| Formula | Symmetry | Method | Remark | Direct-transition absorption onset at α = 1 × 10⁴ cm⁻¹ [eV] | Calculated excess of the optical onset over the energy gap [eV] | Direct-transition absorption onset at α = 10 × 10⁴ cm⁻¹ [eV] | α_dir(589 nm) [per μm] | Ideal solar cell efficiency for a 0.5 μm thick absorber with direct absorption only [%] |
|---|---|---|---|---|---|---|---|---|
| Er2PmRb3S6 | C2/m | r2SCAN+rVV10 shifted to the HSE06 gap | 4f levels left out | 3.81 | 0.63 | 3.90 | 0.00 | 0.3 |
| AlH3 | Cmcm | r2SCAN shifted to the HSE06 gap | - | 5.57 | 1.51 | 5.87 | 0.00 | 0.0 |
| AlMgPm3S7 | P63 | r2SCAN shifted to the HSE06 gap | 4f levels left out | 3.81 | 0.35 | 4.03 | 0.00 | 0.3 |
| Ruddlesden-Popper TiSr2O4 | - | r2SCAN shifted to the HSE06 gap | - | 3.84 | 0.32 | 4.61 | 0.00 | 0.2 |
| V2ThCdO8 | I-4m2 | r2SCAN shifted to the HSE06 gap | - | 4.77 | 0.16 | 5.05 | 0.00 | 0.0 |
| CaSiN2 | Cmce | r2SCAN shifted to the HSE06 gap | - | 3.87 | 0.45 | 4.93 | 0.00 | 0.3 |
| C10H10Cl4I2N2O2U | C2/m | r2SCAN+rVV10 shifted to the HSE06 gap | - | 3.98 | 0.31 | 4.54 | 0.00 | 0.1 |
| C10H15NO3 | P21 | r2SCAN+rVV10 shifted to the HSE06 gap | - | 6.16 | 0.09 | 6.28 | 0.00 | 0.0 |
| TaC2H6SeCl5 | Cmc21 | r2SCAN+rVV10 shifted to the HSE06 gap | - | 3.29 | 0.06 | 3.40 | 0.00 | 2.2 |
| sarcopside-type Ni3P2O8 | P21/c | r2SCAN+U shifted to the HSE06 gap | - | 5.38 | 0.23 | 5.64 | 0.00 | 0.0 |
| BaAc2MnS5 | I4/mcm | r2SCAN+rVV10 shifted to the HSE06 gap | - | 2.89 | 0.27 | 3.50 | 0.00 | 5.6 |
| Cd2PbCs3F9 | P-3m1 | r2SCAN shifted to the HSE06 gap | - | 5.83 | 0.98 | 5.83 | 0.00 | 0.0 |
| calcite-type YbBO3 | - | r2SCAN shifted to the HSE06 gap | - | 4.63 | 0.09 | 4.74 | 0.00 | 0.0 |
| Pb3(AsO4)2 | R-3m | r2SCAN shifted to the HSE06 gap | - | 4.41 | 0.14 | 5.04 | 0.00 | 0.0 |
| BeTlNaCl4 | P21/m | r2SCAN+rVV10 shifted to the HSE06 gap | - | 5.88 | 0.47 | 6.03 | 0.00 | 0.0 |
| PaLiRbCl6 | P-31c | r2SCAN+rVV10 shifted to the HSE06 gap | - | 4.87 | 1.41 | 5.02 | 0.00 | 0.2 |